compound; case; functional; remark; O K-edge absorption onset at a cross section of 0.25 Mb [eV]; centroid energy of the O K-edge absorption spectrum between 528 and 548 eV [eV]; 1st peak energy in O K-XANES (of 4 peaks) [eV]; position of the 2nd of 4 oxygen K-edge absorption peaks [eV]; O K-edge absorption peak energy (3rd of 4 peaks) [eV]; O K-edge NEXAFS peak position (4th of 4) [eV]
a-InGaZnO₄ (low density, 5.53 g/cc); O atom (neighbours Ga at 1.84 Å (which has 4 O), Zn at 1.96 Å (4 O), In at 2.15 Å (5 O)), undefected host, quenched structure no. 4, broadening width 1 eV, energies corrected to reproduce the experimental peak in ZnO; r2SCAN with half a core hole; "such values missed their lab check; a learned potential made the glass"; 531.70; 538.79; 533.4; 538.2; 540.5; 545.3